First-principles data

Cu [No. 225], pair of substitutional rhodium (replacing copper) and interstitial oxygen atoms, 108-site supercell, 3.06 Å apart, sharing 3 host neighbours, O beside 6 Cu | r2SCAN (remark: not checked against measurements) | Eb (positive if bound): -0.054 eV
gas-phase reaction [GeI2]2 → 2 GeI2 | a collision-limit estimate on ωB97M(2)//PBE0-D3(BJ) (remark: not checked against measurements) | upper-bound log10 k(p→∞) at 200 °C, with k in s⁻¹: 8.9 | upper-bound log10 k(p→∞) at 300 °C, with k in s⁻¹: 10.7 | upper-bound log10 k(p→∞) at 400 °C, with k in s⁻¹: 11.9
ZrCl4 adsorbed on fluorinated β-Ga2O3(010), with 2.9 terminal F and 8.7 bridging F per nm², coverage 0.73 per nm², intact | r2SCAN+rVV10 (remark: not checked against measurements; the surface is metastable, as it has a lower form; a bond of the surface opens) | Ead (negative values indicate attraction to the surface): -2.34 eV
4H-SiC [P63mc], Cl on C's site next to interstitial O, 4H polytype, charge 0, spin 1/2, on the quasi-cubic site of C, about Cs symmetry, nucleus: Cl with 2 Si at 2.10 to 2.21 Å and 1 O at 2.29 Å, part of the defect, 2.21 Å from the atom with the most spin | r2SCAN on HSE06 geometries | CQ(³⁵Cl): -28.7 MHz | spin-up minus spin-down electron count in the atom's Voronoi cell: 0.019 electrons
interstitial H near the interface of amorphous HfO2 on amorphous InGaZn4O7, 6.4 Å into the amorphous InGaZn4O7 from interface 2, bonded to 1 O at charge +1, bonded to 1 Ga at charge -1 | r2SCAN (remark: one site in one model; shallow levels aren't counted) | Fermi-level-independent charge state in the band gap of amorphous InGaZn4O7: 1 e
Sn at the coincidence interface of Cu(111) with N-terminated wurtzite AlN(000-1), one solute atom per 0.72 nm², matched at 13:9 surface cells, rotated by 13.9°, AlN strained by -2.2% and -2.2% | PBEsol (remark: not checked against measurements; an idealized interface, with no sites tried inside the AlN) | solute segregation energy to the lowest-energy site from a substitutional site in bulk Cu (negative if bound): -0.95 eV
corundum (Al2O3), Hf at the Al position (Hf_Al), charge +1, atom: Al with 6 O at 1.83 to 2.02 Å, 2.8 Å from the defect | HSE06 ΔSCF on r2SCAN geometries (remark: such values missed their lab check, which had only other elements) | Al 2p core-level shift (CLS) referenced to the ideal bulk crystal: 0.54 eV
substitutional Ni at a lattice site 0.8 Å below the stepped Ru(10-15) surface | BEEF-vdW on rescaled rev-vdW-DF2 geometries (remark: the same calculation in rev-vdW-DF2 missed its lab check on pure metals) | Ni-for-Ru replacement energy (reference states: ferromagnetic solid for Ni, elemental solid for Ru): 0.01 eV | E_seg (vs. equivalent site 3.9 Å deep, negative when this site is preferred): -0.35 eV
SiCl4 adsorbed at the a-SiO2 surface with an F density of 4.1 per nm², coverage 0.69 per nm², intact | r2SCAN+rVV10 (remark: one small patch, and a learned potential made the glass; the surface is metastable, as it has a lower form) | shortest non-bonded adsorbate Si to surface F distance: 3.19 Å | largest change in Si-Cl bond length on adsorption: -0.007 Å
amorphous indium gallium zinc oxide with an atomic ratio of In:Ga:Zn = 3:2:1, O vacancy holding one H (charge 0; with one electron trapped on metals) | LAK on r2SCAN geometries (remark: not checked against measurements; a learned potential made the glass; such forms are almost never the stable ones; most sites may ionize in a larger cell) | mean overall electron spin resonance rms line width due to In, Ga and H hyperfine structure across 7 sites: 281.7 mT | minimum standard deviation of the full EPR spectrum due to In, Ga and H hyperfine coupling among 7 sites: 67.9 mT | largest overall EPR linewidth (standard deviation) from In, Ga and H hyperfine interactions across 7 sites: 544.7 mT | site-to-site variability (1σ) of the overall EPR envelope width, taken as a standard deviation, from In, Ga and H hyperfine structure (7 sites): 184.5 mT
Si-terminated MnP-type RhSi(011) with an adlayer of CN (axes b < a < c), 1.58 nm² cell | RPBE//rev-vdW-DF2 (remark: not checked against measurements) | average formation energy per adsorbate at a coverage of 0.6 nm⁻², relative to gas-phase CH4, NH3 and H2: 2.70 eV | average formation energy per adsorbate at a coverage of 2.5 nm⁻², relative to gas-phase CH4, NH3 and H2: 2.87 eV | average formation energy per adsorbate at a coverage of 5.1 nm⁻², relative to gas-phase CH4, NH3 and H2: 3.12 eV | average formation energy per adsorbate at a coverage of 10.1 nm⁻², relative to gas-phase CH4, NH3 and H2: 3.32 eV
aqueous conversion of [MoF3(OH)(H2O)2] (distorted octahedral, triplet) to [MoF3(OH)(H2O)2] (octahedral, singlet) | PBE0-D3(BJ)/SMD//B3LYP-D4 with no outer waters (remark: not checked against measurements) | Gibbs energy change under standard-state conditions at 25 °C: 92.7 kJ mol⁻¹
amorphous InGaZnO4 generated with a cooling rate of 270 K/ps, In atom (bonded to 6 O; to 5 O without the defect; 3.95 Å from the defect) at interstitial H (charge -1; as H on metal; nearest metals Ga at 1.6 Å, Zn at 2.3 Å, Zn at 2.5 Å, In at 3.1 Å and Ga at 3.1 Å) | LAK on r2SCAN geometries (remark: such values missed their lab check, which had only other elements; a learned potential made the glass; usually not the lowest form at this charge) | QCC C_Q for In-115: -210 MHz
acetylacetone (enol) adsorbed on amorphous Si3N4 with 4.3 NH2 and 4.3 NH per nm², coverage 0.86 per nm², intact | r2SCAN+rVV10 (remark: one small patch, and a learned potential made the glass; the surface is metastable, as it has a lower form) | shortest H···O hydrogen-bond distance (surface N-H donor): 2.20 Å
lone Rh adatom on an Pb-doped Rh(111) surface (1/4 of top-layer sites substituted) | transition-state theory on r2SCAN+rVV10 with PBEsol's prefactor (remark: not checked against measurements; the slab's magnetism may be an artefact; the added element's arrangement is assumed) | per-path rate constant for hopping in the lowest-barrier direction at 25 °C: 150 s⁻¹ | per-path rate constant for hopping in the lowest-barrier direction at 100 °C: 14000 s⁻¹ | per-path rate constant for hopping in the lowest-barrier direction at 250 °C: 2.4e+06 s⁻¹ | per-path rate constant for hopping in the lowest-barrier direction at 400 °C: 4.1e+07 s⁻¹
the gas-phase ligand exchange Ir(acac)(CO)2 + AlI3 → IrI(CO)2 + Al(acac)I2, acac: acetylacetonate | PW6B95-D3(BJ)//ωB97X-D3(BJ) (remark: not checked against measurements) | heat of reaction ΔH at 298 K: -74.6 kJ mol⁻¹
Gd- and Ta-codoped o-HfO2 (Pca2₁), Gd at 6.25% and Ta at 6.25% of the cation sublattice, stress-free, one quasi-random Hf28Gd2Ta2O64 cell | HSE06 | one third of the trace of the static dielectric tensor at fixed strain: 21.8 | long-axis (a) static dielectric constant, strain-clamped: 19.1 | static dielectric constant along b at fixed strain: 23.9 | static k value along the polar c axis at fixed strain: 22.4
cyclo[C(CH2CH3)(SiCl2)CHCHCHCH] on Ni-terminated δ-Ni2Si(100) (axes b < a < c) | rev-vdW-DF2 | net adsorbate charge (Bader partitioning of the electron density): -0.20 e | ΔWF on adsorption, 1.57 nm² per adsorbate: -0.36 eV | highest harmonic vibrational frequency of the adsorbate: 3105 1/cm
reaction CHC(O)O* + O* → CC(O)O* + OH* on the Ir(211) surface | rev-vdW-DF2 (remark: this method missed its lab check) | activation energy Ea (reference: reactants adsorbed separately): 1.69 eV
Si [No. 194], S_Si at the (0001) I3 (T2) stacking fault, charge 0 | r2SCAN (VASP) | QTAIM charge of S in the site adjacent to the fault plane: -1.1 e | minimum S–Si separation for the site nearest the fault plane: 2.434 Å | off-site shift Δr(S) at the site closest to the fault: 0.01 Å | Bader charge of S far from the fault: -1.0 e | distance from S to its nearest Si neighbor in the bulk-like region far from the fault: 2.434 Å | distance of the S atom from its ideal site in the bulk-like region far from the fault: 0.01 Å
gaseous AlF3, name: aluminium trifluoride | ωB97M-V without VV10//ωB97X-D3(BJ) | molecular dipole moment: 0.01 D
the gas-phase dissociative ionization e⁻ + Rh(Me-amd)(cod) → Rh(Me-amd)⁺ + cod + 2 e⁻, Me-amd: N,N'-dimethylacetamidinato, cod: 1,5-cyclooctadiene | PBE0-D3(BJ)//ωB97X-D3(BJ) (remark: not checked against measurements) | minimum energy thermochemically required for the reaction at 0 K: 9.95 eV
AlNi [No. 221], vacancy-mediated migration of Co, on Ni's site, paired with a vacancy of Ni, rich limits set by the pure elements or spontaneous vacancies, ignoring other compounds | RPBE on r2SCAN geometries (remark: the same calculation in r2SCAN missed its lab check; an upper bound; diffusion in real samples may be far faster) | Q with thermal equilibrium vacancies (Ni-rich limit): 3.86 eV | Q with thermal equilibrium vacancies (Al-rich limit): 2.82 eV
an O vacancy in amorphous Ga-Zn oxide (Ga:Zn = 1:5), mean over sites, Fermi level at the conduction band minimum, against ½O2 | HSE06 (relaxed in HSE06) (remark: a learned potential made the glass; not checked against measurements) | formation energy in charge state +2: 4.21 eV | formation energy in charge state 0: 3.43 eV
gaseous SnH2(thf), name: dihydrido(tetrahydrofuran)tin | binary-encounter-Bethe (BEB) theory on Hartree-Fock orbitals with an ωB97M-V threshold (remark: not checked against measurements) | electron-impact ionisation rate coefficient for Maxwellian electrons at kT = 2 eV: 1.1e-15 m³/s | electron-impact ionisation rate coefficient for Maxwellian electrons at kT = 3 eV: 6.2e-15 m³/s | electron-impact ionisation rate coefficient for Maxwellian electrons at kT = 5 eV: 3e-14 m³/s | electron-impact ionisation rate coefficient for Maxwellian electrons at kT = 10 eV: 1.3e-13 m³/s
gas-phase DEA reaction C2HCl3 + e⁻ → CCl2CH + Cl⁻, parent molecule: trichloroethylene | r2SCAN-D4//ωB97X-D3(BJ) (remark: not checked against measurements) | minimum energy thermochemically required for the reaction at 0 K: 0.33 eV
gas-phase dissociative ionization e⁻ + Rh(dmae) → Rh⁺ + dmae + 2 e⁻, dmae: 2-dimethylaminoethoxo | ωB97M-V//ωB97X-D3(BJ) (remark: not checked against measurements; a ground state's spin is unsure; spin-contaminated; an atom's spin-orbit lowering may be too small) | minimum energy thermochemically required for the reaction at 0 K: 10.52 eV
decomposition of adsorbed MoO(OH) to adsorbed MoO and adsorbed OH on the Mo(321) surface | RPBE//rev-vdW-DF2 (remark: this method puts whole depositions too far uphill) | ΔE of reaction with adsorbates at infinite separation: -0.57 eV
rutile O2Sn, Co interstitial (Co_i), with the pure elements as reservoirs | rev-vdW-DF2 with HSE06 band edges (remark: a lower state may be missing; an unsure finite-size correction; not checked against measurements) | defect formation energy E^f for a mid-gap Fermi level: -0.33 eV | most stable charge state with the Fermi level at midgap: 3 e
CH4* dissociation to CH3* and H* on C54-phase TiSi2(131) with mixed Si/Ti termination (indexed with a < b < c) | rev-vdW-DF2 (remark: this method missed its lab check) | forward barrier Ea,fwd, referenced to the adsorbed reactant: 0.97 eV | TS energy vs. gas-phase reactant: 0.52 eV
hydroxylated monoclinic HfO2(-111), with 2.3 terminal OH and 2.3 bridging OH per nm², band of the bend of OH bonded to two Hf (the 4th highest in wavenumber of 4 such; one mode per cell) at the reacting site after the step O-H* + SiMe3(NMe2) → O-SiMe3* + HNMe2, 1.3 nm² cell | PBEsol (remark: not checked against measurements; the product may have lower forms; rough, from few k-points) | infrared intensity per cell, sum of the two in-plane polarizations: 120 km/mol
loss of one I atom from adsorbed SiFI3 to the surface, forming SiFI2* and I*, on Si-terminated TaSi2(10-12) | rev-vdW-DF2 (remark: this method missed its lab check) | forward barrier Ea,fwd, referenced to the adsorbed reactant: 0.13 eV | TS energy vs. gas-phase reactant: -0.53 eV